Calculations on hexagonal Fe$_{3}$In [P6$_{3}$/mmc] with MACE-MPA-0 (machine-learned potential) yield a C44 of 35.70 GPa, a Hill-averaged Poisson ratio of 0.341, a longitudinal sound velocity v$_{l}$ (polycrystalline) of 4.402 km/s, a transverse elastic wave velocity in the polycrystal of 2.164 km/s and a Debye temperature from elastic constants of 298.3 K. With HSE12s, we obtain for the (100) surface plane of tetragonal TaRhNiCu [I$\bar{4}$m2] (5.7-Å-thick slab) (remark: doubtful: it includes the strain energy of another functional's geometry) a γ$_{surf}$ of 2.63 J/m2. Calculations on the (100) surface plane of tetragonal Sc$_{5}$CN$_{4}$ [I4/m] (10.7-Å-thick slab) with PBEsol yield a work function φ of 3.74 eV. With r2SCAN, we obtain for rhenium replacing iridium (ReIr) in A15 Mo$_{3}$Ir (on 1 of 8 sublattice sites) a unit-cell parameter a of 4.976 Å, a ⟨d⟩ from the doped site to its 12 NNs of 2.774 Å and a volumetric strain based on volume per atom of 0.167 %. Calculations on the (10$\bar{1}$0) surface plane of trigonal ZrNiAuAl [P$\bar{3}$m1] (7.4-Å-thick slab) with PBEsol yield a DOS near E$_{F}$ (about ±0.2 eV) of 0.728 states/eV per atom. Calculations on the (110) surface plane of tetragonal Mg$_{3}$RhAg$_{2}$ [P4/mmm] (11.2-Å-thick slab) with r2SCAN yield a γ$_{surf}$ of 1.20 J/m2. Calculations on Zr2ScFe2Cu [I4mm] with r2SCAN yield an E$_{mix}$ (ref. Sc$_{3}$Fe$_{2}$Cu and Zr$_{3}$Fe$_{2}$Cu, both P4/mmm) of -21.50 meV/atom. With PBEsol, we obtain for Zn substituting for Cu (next to 6 Cu and 6 Ni) in CoNiCu2 [P-6m2] (6.25% Zn) a DOS near E$_{F}$ (about ±0.4 eV) of 0.995 states/eV per atom, a spin polarization near the Fermi level of -37.28 %, a net spin magnetisation per cell of 13 μB and a maximum local spin moment of 1.636 μB.